| compound | space group | method | result |
|---|---|---|---|
| IrPt5 | No. 12 | PBEsol | density of states within about 0.2 eV of the Fermi energy 1.595 states/eV per atom |
| ordered Ge0.125Si0.875 | No. 121 | Tersoff (force field) | mean atomic volume 20.3 Å^3/atom |